Computed values

Hf₆CrAs₂ [P6̄2m] by r2SCAN → plasma frequency 2.10 eV, rms Fermi velocity 2.47 ×10⁵ m/s, resistivity times mean free path 29.0 ×10⁻¹⁶ Ω m², lowest plasma frequency 1.35 eV, highest plasma frequency 3.09 eV, resistivity times mean free path along best axis 13.6 ×10⁻¹⁶ Ω m²
CeRh3 [Pm-3m] by r2SCAN → plasma frequency 5.44 eV, rms Fermi velocity 4.90 ×10⁵ m/s, resistivity times mean free path 8.33 ×10⁻¹⁶ Ω m²
VCu₄ZnAl₂ [P4/mmm] by r2SCAN → plasma frequency 3.37 eV, rms Fermi velocity 4.50 ×10⁵ m/s, resistivity times mean free path 21.0 ×10⁻¹⁶ Ω m², lowest plasma frequency 2.05 eV, highest plasma frequency 3.87 eV, resistivity times mean free path along best axis 16.5 ×10⁻¹⁶ Ω m²
Na5TeO6 [C2/m] by r2SCAN → plasma frequency 0.45 eV, rms Fermi velocity 0.44 ×10⁵ m/s, resistivity times mean free path 113 ×10⁻¹⁶ Ω m², lowest plasma frequency 0.32 eV, highest plasma frequency 0.58 eV, resistivity times mean free path along best axis 71.2 ×10⁻¹⁶ Ω m²